DFT results

* rearranged, initially bare β-Si3N4(0001) with 2.7 N/nm² each replaced by 3 Br, 1.50 nm² cell: r2SCAN+rVV10 (remark: a rebuilt layer, which a real surface needn't reach; from a provisional projection) mean Si–N back-bond ICOHP on the unmodified surface (bonds that stay intact, surface Si later lifted and bonded to 3 added Br) -8.60 eV, post-modification average ICOHP of the intact back-bonds to N from a raised surface Si coordinated to 3 added Br -7.97 eV
* GaN (10-10) slab, F-capped at every top Ga and H-capped at every top N, with 4.1 HF/nm² adsorbed, 0.99 nm² cell: r2SCAN+rVV10 (remark: a rebuilt layer, which a real surface needn't reach; from a provisional projection) mean Ga–N back-bond ICOHP on the unmodified surface (bonds that stay intact, surface Ga later lifted and bonded to 3 added F) -5.67 eV, post-modification average ICOHP of the intact back-bonds to N from a raised surface Ga coordinated to 3 added F -6.71 eV